DFT results

Calculations on dissociative electron attachment to gas-phase MnO2 yielding MnO⁻ + O with PBE0-D3(BJ)//ωB97X-D3(BJ) (remark: not checked against measurements) yield a thermodynamic threshold (T = 0 K) of 2.68 eV. Calculations on the gas-phase dissociative electron attachment e⁻ + WCp2H → WCpH⁻ + Cp with r2SCAN-D4//ωB97X-D3(BJ) (remark: not checked against measurements) yield a thermodynamic threshold (T = 0 K) of 4.50 eV. With PBE0-D3(BJ)//ωB97X-D3(BJ), we obtain for the Cl⁻ + Au(CO)⁺ ion-pair channel of gas-phase AuCl(CO) under electron impact (remark: not checked against measurements) a thermodynamic threshold (T = 0 K) of 8.72 eV. With PBE0-D3(BJ)//ωB97X-D3(BJ), we obtain for H⁺ fragment ion production via e⁻ + Mo(O)H → MoO + H⁺ + 2e⁻ in the gas phase (remark: not checked against measurements) a thermodynamic threshold (T = 0 K) of 16.47 eV. Calculations on the gas-phase dissociative ionization e⁻ + HfF4(thf) → HfF3(thf)⁺ + F + 2 e⁻ (thf: tetrahydrofuran) with r2SCAN-D4//ωB97X-D3(BJ) (remark: not checked against measurements) yield a thermodynamic threshold (T = 0 K) of 12.34 eV. With PBE0-D3(BJ)//ωB97X-D3(BJ), we obtain for the gas-phase dissociative ionization e⁻ + RhMe(CO)3 → RhMe(CO)2⁺ + CO + 2 e⁻ (remark: not checked against measurements) a thermodynamic threshold (T = 0 K) of 9.43 eV. With r2SCAN-D4//ωB97X-D3(BJ), we obtain for ion-pair dissociation of gaseous Cu(PH3) into Cu⁻ and PH3⁺ by electron impact (remark: not checked against measurements) a thermodynamic threshold (T = 0 K) of 9.19 eV. Calculations on dissociative electron attachment to gas-phase BFI yielding BI⁻ + F with CCSD(T)//ωB97X-D3(BJ) (remark: not checked against measurements) yield a thermodynamic threshold (T = 0 K) of 4.95 eV.